Computed values

| formula | case | functional | remark | result |
|---|---|---|---|---|
| W(100) without adsorbates | one impact of a neutral 25 eV He atom, 0° off-normal, 0 K slab, initial line of flight 0.93 Å from W in the top layer and 1.44 Å from W at z = 1.5 Å, depth z positive into the slab from the outermost host atom | r²SCAN molecular dynamics | one trajectory, not a mean | kinetic energy of the slab (at 0.4 fs) 0.00 eV; kinetic energy of the slab (at 2.2 fs) 0.00 eV; kinetic energy of the slab (at 4.1 fs) 0.00 eV; kinetic energy of the slab (at 6 fs) 0.00 eV; kinetic energy of the slab (at 8 fs) 0.03 eV; kinetic energy of the slab (at 10.4 fs) 0.34 eV |
| iridium (100) surface with adsorbed Al(CH3) | slab cell with a surface area of 1.19 nm² | r²SCAN+rVV10//rev-vdW-DF2 | not checked against measurements; a forced packing, past saturation | mean formation energy per adsorbate (10.9 per nm², against Al(s), CH4(g) and H2(g)) -1.75 eV; mean formation energy per adsorbate (11.8 per nm², against Al(s), CH4(g) and H2(g)) -1.41 eV; mean formation energy per adsorbate (13.4 per nm², against Al(s), CH4(g) and H2(g)) -0.70 eV |